Simulation summary

SrRuO3/t-BaTiO3 (P4mm)/SrRuO3 (001) junction with SrO-terminated electrodes at zero bias (short circuit), thickness 17 cation planes, terminated by TiO2, in-plane biaxial strain -1%, SrRuO3 in the cubic perovskite structure strained to match the ferroelectric, abrupt junctions, single-domain state by HSE06 band edges on the r2SCAN+rVV10 line-up (remark: this method missed its lab check; sensitive to spin; a band edge is near the Fermi level in r2SCAN+rVV10, so carriers may spill into the film) → φBn at the interface where P points from the electrode into the film 1.65 eV, Φn (P pointing toward the interface) 0.65 eV, hole barrier height for polarization directed away from the interface 1.71 eV, depth of the valence-band maximum below the electrode Fermi level (P toward the interface) 2.70 eV
short-circuited IrAl/BaTiO3/IrAl (001) heterostructure with Ir-terminated IrAl and with BaTiO3 in the tetragonal P4mm phase, 16 cation planes thick, ending in TiO2 below and BaO above, CsCl-type IrAl strained to fit the film, abrupt single-domain model, polarized away from the top interface by r2SCAN+rVV10 (remark: the same calculation in HSE06 missed its lab check; the electrode is strained by up to 6.2%; carriers spilled into the film in r2SCAN+rVV10, so barriers and fields reflect a pinned band edge, not the interface) → φBn at the interface where P points from the electrode into the film -0.22 eV, Φn (P pointing toward the interface) -0.11 eV, hole barrier height for polarization directed away from the interface 2.44 eV, depth of the valence-band maximum below the electrode Fermi level (P toward the interface) 2.33 eV
wurtzite Al0.67Sc0.33N(0001) capacitor with short-circuited Al(111) electrodes, 8 cation planes thick, ordered alloy with zigzag chains of the rarer cation, fcc Al strained to fit the film, abrupt single-domain model, with 1/3 O added for each outermost cation at its top interface, polarized toward the top interface by HSE06 band edges on the r2SCAN+rVV10 line-up (remark: this method missed its lab check; an electrode reconstructed) → φBn at the interface where P points from the electrode into the film 1.24 eV, Φn (P pointing toward the interface) 1.11 eV, hole barrier height for polarization directed away from the interface 2.97 eV, depth of the valence-band maximum below the electrode Fermi level (P toward the interface) 3.09 eV
wurtzite-type AlN(0001) capacitor with Ti-terminated TiN(111) electrodes at zero bias, 16-cation-layer monodomain film, abrupt interfaces, NaCl-type TiN strained to match by spin-polarized r2SCAN+rVV10 on geometries relaxed without spin (remark: the same calculation in HSE06 missed its lab check; sensitive to spin) → φBn at the interface where P points from the electrode into the film 2.32 eV, Φn (P pointing toward the interface) 2.52 eV, hole barrier height for polarization directed away from the interface 2.61 eV, depth of the valence-band maximum below the electrode Fermi level (P toward the interface) 2.41 eV
short-circuited Ag(001)/KNbO3(001)/Ag(001) capacitor with a tetragonal P4mm film, 17 cation planes thick, ending in KO, fcc Ag strained to fit the film, abrupt single-domain model by TASK on r2SCAN+rVV10 geometries (remark: the same calculation in HSE06 missed its lab check; sensitive to the k-mesh; carriers spilled into the film in r2SCAN+rVV10, so barriers and fields reflect a pinned band edge, not the interface) → φBn at the interface where P points from the electrode into the film 2.53 eV, Φn (P pointing toward the interface) 1.43 eV, hole barrier height for polarization directed away from the interface -0.10 eV, depth of the valence-band maximum below the electrode Fermi level (P toward the interface) 1.00 eV
short-circuited Zr/wz-Al0.75Sc0.25N/Zr heterostructure with all layers (0001)-oriented, single-domain film 8 cation planes thick, less abundant cation ordered in zigzag chains, hexagonal close-packed zirconium strained to match the film by PBEsol with a finer k-mesh on r2SCAN+rVV10 geometries (remark: the same calculation in HSE06 missed its lab check; an interface reacted) → φBn at the interface where P points from the electrode into the film 0.65 eV, Φn (P pointing toward the interface) 1.48 eV, hole barrier height for polarization directed away from the interface 3.02 eV, depth of the valence-band maximum below the electrode Fermi level (P toward the interface) 2.19 eV
a shorted capacitor of tetragonal (P4mm) KNbO3 (001) between SrO-ended SrVO3(001) electrodes, 17 cation planes thick, ending in NbO2, cubic perovskite SrVO3 strained to fit the film, abrupt single-domain model by PBEsol with a finer k-mesh on r2SCAN+rVV10 geometries (remark: the same calculation in HSE06 missed its lab check; sensitive to the k-mesh; carriers spilled into the film in r2SCAN+rVV10, so barriers and fields reflect a pinned band edge, not the interface) → φBn at the interface where P points from the electrode into the film -0.14 eV, Φn (P pointing toward the interface) -0.36 eV, hole barrier height for polarization directed away from the interface 1.68 eV, depth of the valence-band maximum below the electrode Fermi level (P toward the interface) 1.90 eV
short-circuited RhAl/BaTiO3/RhAl (001) heterostructure with Rh-terminated RhAl and with BaTiO3 in the tetragonal P4mm phase, 16 cation planes thick, ending in TiO2 below and BaO above, CsCl-type RhAl strained to fit the film, abrupt single-domain model, polarized toward the top interface, reached by spontaneous reversal from the opposite polarity by PBEsol on r2SCAN+rVV10 geometries (remark: the same calculation in HSE06 missed its lab check; the electrode is strained by up to 5.7%; a band edge may be pinned at the Fermi level) → φBn at the interface where P points from the electrode into the film 0.22 eV, Φn (P pointing toward the interface) 0.40 eV, hole barrier height for polarization directed away from the interface 1.61 eV, depth of the valence-band maximum below the electrode Fermi level (P toward the interface) 1.43 eV
slab of hexagonal wurtzite AlN(0001) in contact on both sides with the N-terminated surface of short-circuited WN(0001) electrodes, single-domain film of 8 cation layers, abrupt interfaces, NiAs-type WN coherently strained to the film by TASK on r2SCAN+rVV10 geometries (remark: the same calculation in HSE06 missed its lab check; an electrode reconstructed; sensitive to spin) → φBn at the interface where P points from the electrode into the film 5.02 eV, Φn (P pointing toward the interface) 5.19 eV, hole barrier height for polarization directed away from the interface 0.99 eV, depth of the valence-band maximum below the electrode Fermi level (P toward the interface) 0.82 eV
a shorted capacitor of tetragonal (P4mm) KNbO3 (001) between Pt(001) electrodes, 17 cation planes thick, ending in KO, fcc Pt strained to fit the film, abrupt single-domain model by PBEsol with a finer k-mesh on r2SCAN+rVV10 geometries (remark: the same calculation in HSE06 missed its lab check; a band edge may be pinned at the Fermi level) → φBn at the interface where P points from the electrode into the film 0.96 eV, Φn (P pointing toward the interface) 0.20 eV, hole barrier height for polarization directed away from the interface 0.58 eV, depth of the valence-band maximum below the electrode Fermi level (P toward the interface) 1.35 eV
a shorted capacitor of tetragonal (P4mm) KNbO3 (001) between Al(001) electrodes, 16 cation planes thick, ending in NbO2 below and KO above, fcc Al strained to fit the film, abrupt single-domain model, polarized toward the top interface by RPBE on r2SCAN+rVV10 geometries (remark: the same calculation in HSE06 missed its lab check; an electrode reconstructed; sensitive to the k-mesh; carriers spilled into the film in r2SCAN+rVV10, so barriers and fields reflect a pinned band edge, not the interface) → φBn at the interface where P points from the electrode into the film -0.43 eV, Φn (P pointing toward the interface) -0.35 eV, hole barrier height for polarization directed away from the interface 2.07 eV, depth of the valence-band maximum below the electrode Fermi level (P toward the interface) 1.99 eV
short-circuited W(111)/Pca2_1-Hf0.5Zr0.5O2(001)/W(111) heterostructure, 8 cation layers, ordered cation arrangement, mismatch taken up by straining the bcc W, abrupt interfaces, no domain walls, P = 0 taken at cubic fluorite by PBEsol on r2SCAN+rVV10 geometries (remark: the same calculation in HSE06 missed its lab check; the electrode is strained by up to 6.7%) → φBn at the interface where P points from the electrode into the film 1.31 eV, Φn (P pointing toward the interface) 1.89 eV, hole barrier height for polarization directed away from the interface 2.75 eV, depth of the valence-band maximum below the electrode Fermi level (P toward the interface) 2.17 eV
slab of hexagonal wurtzite Ga0.67Sc0.33N(0001) in contact on both sides with the Mo-terminated surface of short-circuited MoN(0001) electrodes, 8 cation planes thick, ordered alloy with zigzag chains of the rarer cation, NiAs-type MoN strained to fit the film, single domain by LDA on r2SCAN+rVV10 geometries (remark: the same calculation in HSE06 missed its lab check; an interface reacted) → φBn at the interface where P points from the electrode into the film 0.94 eV, Φn (P pointing toward the interface) 0.93 eV, hole barrier height for polarization directed away from the interface 2.11 eV, depth of the valence-band maximum below the electrode Fermi level (P toward the interface) 2.12 eV
wurtzite-type ZnO(0001) capacitor with Nb-terminated NbN(111) electrodes at zero bias, film with 8 cation planes, rocksalt NbN coherently strained to it, no domain walls by RPBE on r2SCAN+rVV10 geometries (remark: the same calculation in HSE06 missed its lab check; an interface reacted; carriers spilled into the film in r2SCAN+rVV10, so barriers and fields reflect a pinned band edge, not the interface) → φBn at the interface where P points from the electrode into the film -1.00 eV, Φn (P pointing toward the interface) -0.18 eV, hole barrier height for polarization directed away from the interface 1.91 eV, depth of the valence-band maximum below the electrode Fermi level (P toward the interface) 1.09 eV
shorted Hf0.5Zr0.5O2-based FeCAP (Pca21 phase, (001) orientation) with Ir(001) electrodes, monodomain ordered-alloy ferroelectric 8 cation layers thick, fcc Ir constrained to its in-plane lattice, abrupt interfaces, polarization with respect to Fm-3m fluorite by RPBE on r2SCAN+rVV10 geometries (remark: the same calculation in HSE06 missed its lab check; the electrode is strained by up to 7.4%; an electrode reconstructed) → φBn at the interface where P points from the electrode into the film 2.04 eV, Φn (P pointing toward the interface) 2.49 eV, hole barrier height for polarization directed away from the interface 2.11 eV, depth of the valence-band maximum below the electrode Fermi level (P toward the interface) 1.66 eV
wurtzite AlN(0001) capacitor with short-circuited Pt(111) electrodes, monodomain ferroelectric 12 cation layers thick, fcc Pt constrained to its in-plane lattice, abrupt interfaces by RPBE on r2SCAN+rVV10 geometries (remark: the same calculation in HSE06 missed its lab check; an electrode reconstructed) → φBn at the interface where P points from the electrode into the film 3.04 eV, Φn (P pointing toward the interface) 2.98 eV, hole barrier height for polarization directed away from the interface 1.30 eV, depth of the valence-band maximum below the electrode Fermi level (P toward the interface) 1.36 eV
thin-film AlN(0001) capacitor (wurtzite phase, NiO2-terminated LaNiO3(001) electrodes, short-circuited), 8 cation planes thick, cubic perovskite LaNiO3 strained to fit the film, single domain by PBEsol on r2SCAN+rVV10 geometries (remark: the same calculation in HSE06 missed its lab check; an electrode reconstructed; an interface reacted; sensitive to spin) → φBn at the interface where P points from the electrode into the film 2.81 eV, Φn (P pointing toward the interface) 2.97 eV, hole barrier height for polarization directed away from the interface 1.41 eV, depth of the valence-band maximum below the electrode Fermi level (P toward the interface) 1.25 eV
short-circuited Mo(110)/Pca2_1-Hf0.5Zr0.5O2(001)/Mo(110) heterostructure, 8 cation planes thick, ordered alloy, bcc Mo strained to fit the film, abrupt single-domain model, polarization counted from cubic fluorite, with 1/6 O removed for each outermost cation at its top interface, polarized toward the top interface by PBEsol on r2SCAN+rVV10 geometries (remark: the same calculation in HSE06 missed its lab check) → φBn at the interface where P points from the electrode into the film 1.40 eV, Φn (P pointing toward the interface) 1.27 eV, hole barrier height for polarization directed away from the interface 2.65 eV, depth of the valence-band maximum below the electrode Fermi level (P toward the interface) 2.78 eV
a shorted capacitor of wurtzite AlN (0001) between Au(111) electrodes, 8 cation planes thick, fcc Au strained to fit the film, abrupt single-domain model by PBEsol with a finer k-mesh on r2SCAN+rVV10 geometries (remark: the same calculation in HSE06 missed its lab check; the electrode is strained by up to 6.6%) → φBn at the interface where P points from the electrode into the film 3.61 eV, Φn (P pointing toward the interface) 2.55 eV, hole barrier height for polarization directed away from the interface 0.58 eV, depth of the valence-band maximum below the electrode Fermi level (P toward the interface) 1.64 eV
thin-film AlN(0001) capacitor (wurtzite phase, NbO2-terminated SrNbO3(001) electrodes, short-circuited), monodomain film of 8 cation layers, SrNbO3 in the cubic perovskite structure strained to match it, abrupt interfaces by TASK on r2SCAN+rVV10 geometries (remark: the same calculation in HSE06 missed its lab check; the electrode is strained by up to 5.7%; an electrode reconstructed) → φBn at the interface where P points from the electrode into the film 3.15 eV, Φn (P pointing toward the interface) 2.68 eV, hole barrier height for polarization directed away from the interface 2.84 eV, depth of the valence-band maximum below the electrode Fermi level (P toward the interface) 3.32 eV
short-circuited RhAl/PbTiO3/RhAl (001) heterostructure with Rh-terminated RhAl and with PbTiO3 in the tetragonal P4mm phase, 16 cation planes thick, ending in TiO2 below and PbO above, CsCl-type RhAl strained to fit the film, abrupt single-domain model, polarized toward the top interface by HSE06 band edges on the r2SCAN+rVV10 line-up (remark: this method missed its lab check; the electrode is strained by up to 7.8%) → φBn at the interface where P points from the electrode into the film 1.45 eV, Φn (P pointing toward the interface) 1.17 eV, hole barrier height for polarization directed away from the interface 1.48 eV, depth of the valence-band maximum below the electrode Fermi level (P toward the interface) 1.76 eV
short-circuited W(110)/Pca2_1-ZrO2(001)/W(110) heterostructure, film thickness 6 cation planes, BCC W electrodes strained to the film, sharp interfaces, single domain, cubic fluorite reference for P by PBEsol with a finer k-mesh on r2SCAN+rVV10 geometries (remark: the same calculation in HSE06 missed its lab check; the film is so thin that its interfaces distort its middle) → φBn at the interface where P points from the electrode into the film 1.32 eV, Φn (P pointing toward the interface) 1.47 eV, hole barrier height for polarization directed away from the interface 2.57 eV, depth of the valence-band maximum below the electrode Fermi level (P toward the interface) 2.41 eV
wurtzite Al0.67Sc0.33N(0001) capacitor with short-circuited Pt(111) electrodes, 8 cation planes thick, ordered alloy with zigzag chains of the rarer cation, fcc Pt strained to fit the film, abrupt single-domain model, with 1/3 N added for each outermost cation at its top interface, polarized toward the top interface by HSE06 band edges on the r2SCAN+rVV10 line-up (remark: this method missed its lab check) → φBn at the interface where P points from the electrode into the film 2.16 eV, Φn (P pointing toward the interface) 2.52 eV, hole barrier height for polarization directed away from the interface 2.06 eV, depth of the valence-band maximum below the electrode Fermi level (P toward the interface) 1.70 eV
TiN(001)/P4mm-BaTiO3(001)/TiN(001) capacitor under short-circuit boundary conditions, 16 cation planes thick, ending in TiO2 below and BaO above, rock-salt TiN strained to fit the film, abrupt single-domain model, polarized away from the top interface by spin-polarized r2SCAN+rVV10 on geometries relaxed without spin (remark: the same calculation in HSE06 missed its lab check; the electrode is strained by up to 6.1%; carriers spilled into the film in r2SCAN+rVV10, so barriers and fields reflect a pinned band edge, not the interface; rough, as the potential in the film isn't linear) → φBn at the interface where P points from the electrode into the film -0.49 eV, Φn (P pointing toward the interface) -0.07 eV, hole barrier height for polarization directed away from the interface 2.71 eV, depth of the valence-band maximum below the electrode Fermi level (P toward the interface) 2.30 eV